Simulation summary

Compound	Method	Remark	Result
lead atom replacing selenium in a free-standing 2H-WSe2 monolayer	dielectric-dependent range-separated hybrid r²SCAN	-	favored charge state with the Fermi energy at the gap centre 0.00 e; q_max (stable charge states) 1 e; lower end of the range of stable charges -1 e
chlorine atom replacing sulfur in a free-standing 2H-MoS2 monolayer	r²SCAN+rVV10	a further charge may be stable	favored charge state with the Fermi energy at the gap centre 1 e
Ti adatom on free-standing monolayer 2H-WS2	r²SCAN+rVV10	-	favored charge state with the Fermi energy at the gap centre 1 e
tungsten atom replacing molybdenum in a free-standing 2H-MoSe2 monolayer	rev-vdW-DF2	-	favored charge state with the Fermi energy at the gap centre 0.00 e
substitutional C on the Sn site in freestanding 1T-SnS2 monolayer	dielectric-dependent range-separated hybrid r²SCAN	a further charge may be stable; a charge is only barely stable	favored charge state with the Fermi energy at the gap centre 0.00 e; q_max (stable charge states) 2 e; lower end of the range of stable charges -2 e
substitutional Te on the Se site in freestanding 1T-PtSe2 monolayer	rev-vdW-DF2	-	favored charge state with the Fermi energy at the gap centre 0.00 e
vanadium on Mo's site beside an adatom of H in free-standing monolayer 2H-MoTe2	HSE06	-	favored charge state with the Fermi energy at the gap centre 0.00 e; q_max (stable charge states) 0.00 e; lower end of the range of stable charges -1 e
substitutional As on the S site in freestanding 1T-HfS2 monolayer	dielectric-dependent range-separated hybrid r²SCAN	a further charge may be stable	favored charge state with the Fermi energy at the gap centre -1 e; q_max (stable charge states) 2 e; lower end of the range of stable charges -1 e
zirconium atom replacing tungsten in a free-standing 2H-WTe2 monolayer	rev-vdW-DF2	-	favored charge state with the Fermi energy at the gap centre -1 e
Pb_In point defect in suspended monolayer InSe	HSE06	-	favored charge state with the Fermi energy at the gap centre 1 e; q_max (stable charge states) 1 e; lower end of the range of stable charges -1 e
intra-sublayer Se divacancy in free-standing 1T-phase monolayer HfSe2	HSE06	a further charge may be stable	favored charge state with the Fermi energy at the gap centre 2 e; q_max (stable charge states) 2 e; lower end of the range of stable charges 0.00 e
Sb_Ga point defect in suspended monolayer GaS	rev-vdW-DF2	-	favored charge state with the Fermi energy at the gap centre 0.00 e
free-standing hexagonal BN monolayer with one N atom replaced by Bi	dielectric-dependent range-separated hybrid r²SCAN	-	favored charge state with the Fermi energy at the gap centre 0.00 e; q_max (stable charge states) 1 e; lower end of the range of stable charges -1 e